DFT (PBEsol) run on bare (010) facet of β-phase Ga2O3, band of the rock of CH3 bonded to Si (mixed with the antisymmetric Si-C stretch of CH3 bonded to Si; the 3rd highest in wavenumber of 3 such; 2 modes per cell) at the reacting site after the step SiMe3(NMe2) → SiMe3* + NMe2*, 1.4 nm² supercell (remark: such values missed their lab check in r2SCAN+rVV10; the product may have lower forms) finished: harmonic wavenumber (intensity-weighted mean) = 650 cm-1
DFT (r2SCAN) run on clean Mo(110) surface after addition of 14.3 F/nm², recoil ejection of F from the surface, T = 0 K, cell area A = 0.84 nm², outward recoil ⊥ surface, outermost F bound to 2 substrate Mo atoms (remark: this method missed its lab check on differences between elements' cohesive energies) finished: frozen-atom removal energy (to take neutral F far away with every atom frozen) = 5.15 eV
DD-r2SCAN run on β-Si3N4 [P6_3/m], (Al_Si–C_Si) defect complex, spin magnetic moments of 1 and 0 μB in charge states 0 and -1, respectively, metastable in charge state -1 finished: mass-weighted displacement ΔQ between the charge states (0/-1) = 1.21 amu^½ Å, largest displacement of an atom between the charge states (0/-1) = 0.14 Å
r2SCAN on r2SCAN+rVV10 geometries run on hydroxylated monoclinic HfO2(-111), with 2.3 terminal OH and 2.3 bridging OH per nm², surface O atom (bonded to 2 Hf, and to Zn of the adsorbate; 0.6 Å below the adsorbate-free surface's top heavy atom) beside the adsorbed product of the step O-H* + O-ZnEt* → (O)2Zn* + C2H6 (earlier: ZnEt2 binds at O-H and loses Et as C2H6), coverage 0.76 per nm² (remark: the product may have lower forms) finished: Bader charge of O (ground state) = -1.25 e, Bader charge of O (with the core hole, counting its charge) = -0.76 e
HSE06 ΔSCF on r2SCAN geometries run on amorphous mixed oxide of indium, gallium and zinc in the atomic proportions 1:4:1, O atom (neighbours Ga at 1.89 Å (which has 5 O), Ga at 1.97 Å (5 O), Zn at 2.03 Å (4 O), In at 2.29 Å (5 O); 3.65 Å from the defect) at interstitial H (charge -1; as H on metal; nearest metals Ga at 1.8 Å, In at 1.9 Å, Ga at 2.2 Å, Ga at 3.2 Å and Ga at 3.3 Å) (remark: not checked against measurements; a learned potential made the glass; usually not the lowest form at this charge; includes a lasting rearrangement of the glass; without the cell's charged background, about 0.2 eV higher per unit of positive charge) finished: core-level O 1s binding-energy shift (relative to its element's mean in the defect-free film) = -0.70 eV
RPBE on rescaled r2SCAN geometries run on CoSi [P213], interstitial P, P takes a site of Si and pushes that atom out, under 1 bar of P2, if no compound forms (remark: not checked against measurements) finished: log10 of the solubility in P atoms per host atom (100 °C) = -67.6, log10 of the solubility in P atoms per host atom (400 °C) = -39.5, log10 of the solubility in P atoms per host atom (800 °C) = -26.5
DFT (PBEsol) run on ZnS [P63mc], wurtzite structure, in shear on (0001) along [1-100], other stresses relaxed (remark: the same calculation in r2SCAN missed its lab check) finished: ideal shear strength (first peak of the true stress) = 5.45 GPa
PBEsol on HSE06 geometries run on wurtzite AlN [P63mc], S on N's site next to Zr on Al's site, charge +1, spin 1/2, about Cs symmetry, nucleus: Al with 4 N at 1.86 to 1.96 Å, 2.84 Å from the atom with the most spin finished: quadrupole coupling eQVzz/h of ²⁷Al = -5.32 MHz, net spin on the atom (in its Voronoi cell) = 0.021 electrons
B3LYP-D4/C-PCM run on first transition state in the aqueous cleavage of the Si-O bond of Si-OH at a corner of the cube Si8O12, whose other corners bear H (a cluster model of SiO2) by OH⁻, 3 further explicit waters, etchant at 1 mol/L, associative path; at this point: Si-O forms and H transfer finished: Si-O distance (bond to the leaving group) = 1.637 Å, magnitude of the imaginary frequency = 192 cm-1, Si-O distance (forming bond) = 2.445 Å, angle between the forming bond and the bond to the leaving group = 77 degrees
r2SCAN with half a core hole run on amorphous mixed oxide of indium, gallium and zinc in the atomic proportions 2:3:1, O atom (neighbours Ga at 1.86 Å (which has 4 O), Zn at 2.15 Å (5 O), In at 2.19 Å (5 O), In at 2.23 Å (6 O); 3.33 Å from the defect) at an O vacancy (charge 0; the missing O was bonded to 2 In and 2 Ga; nearest metals Ga at 1.7 Å, In at 1.9 Å, Ga at 2.6 Å, In at 2.7 Å and Ga at 3.6 Å), broadening width 1 eV, energies corrected to reproduce the experimental peak in ZnO (remark: such values missed their lab check; a learned potential made the glass) finished: onset of the O K-edge absorption (where the cross-section reaches 0.25 Mb) = 531.64 eV, centroid of the O K-edge absorption (over 528 to 548 eV) = 538.73 eV, peak energy of the O K-edge absorption (1st of 3 peaks) = 535.5 eV, peak energy of the O K-edge absorption (2nd of 3 peaks) = 538.7 eV, peak energy of the O K-edge absorption (3rd of 3 peaks) = 545.8 eV
r2SCAN+rVV10 run on polar orthorhombic (Pca21) ZrO2 with Al on 3.12% of the cation sites and Cl on 1.56% of the anion sites, stress-free, one quasi-random Zr31AlO63Cl cell, uniform polarization reversal with the polar and spacer layers swapping roles finished: mean travel of the anions relative to the cations = 0.509 Å, effective charge of an anion over its travel = -1.95 e
G0W0@ωB97X-D3(BJ)//ωB97X-D3(BJ) run on gaseous Mo(CO)4(CNMe), name: tetracarbonyl(methyl isocyanide)molybdenum (remark: not checked against measurements) finished: binding energy of occupied level 7 (counted from the highest, with levels of like energy grouped) = 14.3 eV, binding energy of occupied level 8 (counted from the highest, with levels of like energy grouped) = 14.5 eV, binding energy of occupied level 9 (counted from the highest, with levels of like energy grouped) = 14.8 eV, binding energy of occupied level 10 (counted from the highest, with levels of like energy grouped) = 15.3 eV, binding energy of occupied level 11 (counted from the highest, with levels of like energy grouped) = 16.9 eV, binding energy of occupied level 12 (counted from the highest, with levels of like energy grouped) = 17.5 eV